* wurtzite gallium nitride (space group P6_3mc), gallium-site tungsten (W_Ga), charge +1, spin 1, about C3v symmetry, nucleus: Ga with 4 N at 1.94 to 1.98 Å, 3.28 Å from the atom with the most spin, mean of 3 alike: HSE06 hybrid DFT (remark: the isotropic part lacks core polarization) isotropic hyperfine parameter a(⁶⁹Ga) 42.8 MHz, dipolar hyperfine coupling T(⁶⁹Ga) (A∥ = A_iso + 2T) 2.38 MHz